Simulation summary

Crystal  Theory  hcp-site energy referenced to the fcc site [eV]
single niobium atom on the (111) face of gold  r2SCAN+rVV10  -0.020